{"formula": "Al₂SeS", "sg": "Pmn2₁", "case": "uniaxially strained by -1.6% along [100]", "xc": "LDA", "remark": "doubtful: it relaxed to a cell whose proportions differ from the given one's by over 8%", "strain energy [meV/atom]": 1.728, "σ (uniaxial, tension positive) [GPa]": -1.502}
{"formula": "Ga2TeSe", "sg": "R3m", "case": "-3.6% biaxial strain in the (0001) plane", "xc": "PET-OMAD-S+D3(BJ) (machine-learned potential)", "remark": "without LO-TO splitting", "highest-frequency Γ mode without LO–TO splitting [cm-1]": 307}